According to r2SCAN + T-matrix and Boltzmann transport, Ga on C's site in 4H-SiC (P63mc) (4H polytype, hexagonal (h) C site, charge +1, 2 unpaired electrons, no free-carrier scattering, 1e20 defects/cm³, averaged over directions) (remark: this method missed its lab check on dopants that give free carriers; the defect's scattering is probably a little low; leaves out scattering by the defect's spin or reorientation) has a lattice thermal conductivity reduction at 300 K of 68 % and a defect contribution to the thermal resistivity at 300 K of 5.0 m K/kW.